Computed values

DFT-HSE06 run on Mn₂AlO₆ (P3̄1m) (remark: doubtful: the run may have ended in a false, metastable or unconverged electronic or spin state) finished: calculated band gap = 0.00 eV
mBEEF run on Ag₂CuAl₄ (Imm2) finished: calculated band gap = 0.00 eV
AM05 run on Ba3FeTa2O9 (P-3m1) finished: calculated band gap = 0.00 eV
HSEsol run on LaYAlGa (I4̄m2) finished: calculated band gap = 0.00 eV
DFT-HSE06 run on Ta3AsP2 (P-6m2) finished: calculated band gap = 0.00 eV
SG4 run on BaRhZn₂(112̄0) surface (R3m), 8.7 Å film finished: calculated band gap = 0.00 eV
DFT-HSE06 run on BaNbRhO₆(112̄0) surface (P312), 5.3 Å film finished: calculated band gap = 2.19 eV
optB86b-vdW run on Pt₄CuAg (I4̄m2) finished: calculated band gap = 0.00 eV
rev-vdW-DF2 run on ordered HfPt₆Al₀.₅Ga₀.₅ (I4/mmm) finished: calculated band gap = 0.00 eV
HSE03 run on TaRuPt₄ (F4̄3m) finished: calculated band gap = 0.00 eV
DFT-r2SCAN run on MoCo₄ (C2/m) finished: calculated band gap = 0.00 eV
HISS+SOC run on BaPt4Al4, (101) film, about 8 Å thick (on the ordered crystal's own axes) finished: calculated band gap = 0.00 eV